Within r2SCAN+rVV10, Li3(NH3)12AsSe4 in I-43m is found to have an electron band mass of 15.00 m_e.

Within r2SCAN+rVV10, GaBr2 in R3c is found to have an electron band mass of 3.30 m_e.

Within r2SCAN+rVV10, CaYAuTe3 in P21/m is found to have an electron band mass of 0.35 m_e.

Within r2SCAN+rVV10, HgZrI2 in R3m is found to have an electron band mass of 0.55 m_e.

CaLaMgTaO6 in Pc was studied in r²SCAN, where its electron band mass equals 2.60 m_e.

Within r2SCAN+rVV10, C8H10N16O5 in C2/c is found to have an electron band mass of 6.90 m_e.

C10H18N2O8Zn in P21/c was studied in r2SCAN+rVV10, where its electron band mass equals 29.00 m_e.

K3(AsF6)Cl2 in C2/m was studied in r²SCAN, where its electron band mass equals 1.20 m_e.

FeMoO4F in C2/c was studied in r2SCAN+U, where its electron band mass equals 5.90 m_e.

delafossite AgCrO2 in R-3m was studied in r2SCAN+U, where its electron band mass equals 0.90 m_e.

Within r2SCAN+U+rVV10, FeSb2O3Br2 in P-1 is found to have an electron band mass of 0.78 m_e.

C10H11F4N3O6 in C2 was studied in r2SCAN+rVV10, where its electron band mass equals 24.00 m_e.